* Cu2CrGaO4 (P-3m1), spins parallel: N12 (remark: doubtful: the cell isn't fully relaxed) net magnetic moment 0.38 μB per atom
* Pt7Co (Fm-3m, #225), on the lattice of Ru7Co: DFT (r2SCAN) net magnetic moment 0.50 μB per atom